First-principles data

| Formula | Space group | Method | Result |
|---|---|---|---|
| RbCr2RhO8 | C2/m | r2SCAN meta-GGA | average Rb Bader charge 0.92 e; average Cr Bader charge 2.17 e; average Rh Bader charge 1.65 e; average O Bader charge -0.86 e |
| InNbTi₂ | Cmcm, no. 63 | r2SCAN meta-GGA | average Ti Bader charge 0.90 e; average Nb Bader charge -0.53 e; average In Bader charge -1.26 e |
| C₁₆H₁₀CuF₆N₂O₂ | P1̄, no. 2 | r2SCAN+rVV10 | average N Bader charge -1.30 e; average H Bader charge 0.08 e; average Cu Bader charge 1.17 e; average C Bader charge 0.44 e; average O Bader charge -1.20 e; average F Bader charge -0.68 e |
| CuCoPdO4 | Imma | r2SCAN+U | average Cu Bader charge 0.88 e; average Co Bader charge 1.50 e; average Pd Bader charge 1.41 e; average O Bader charge -0.95 e |
| GaPb₄Sb₃O₁₃ | R3m, no. 160 | r2SCAN meta-GGA | average Pb Bader charge 1.39 e; average Ga Bader charge 2.05 e; average Sb Bader charge 3.09 e; average O Bader charge -1.30 e |
| NbVCSe2 | P3m1 | r2SCAN+rVV10 | average Nb Bader charge 1.64 e; average V Bader charge 1.46 e; average C Bader charge -1.82 e; average Se Bader charge -0.64 e |
| Rh₃Se₄ | C2/m, no. 12 | r2SCAN meta-GGA | average Rh Bader charge 0.30 e; average Se Bader charge -0.23 e |
| CdK₃H₅ | I4/mcm, no. 140 | r2SCAN meta-GGA | average K Bader charge 0.81 e; average Cd Bader charge 0.48 e; average H Bader charge -0.58 e |